Simulation summary

We ran r2SCAN on substitutional Bi on the Hf site in amorphous Hf₄₁Si₁₁N₄₈ (averaged over sites) (remark: not checked against measurements; a learned potential made the glass; only 2 sites gave a value; sites were chosen for an easy hop of the host's atom) and found that its binding energy of the solute–V_Hf pair at neighbouring sites (positive = bound) is -0.38 eV and its ΔQ relative to Hf self-diffusion (ΔE_m − E_b, vacancy mechanism, E_b > 0 for attraction) is -0.40 eV.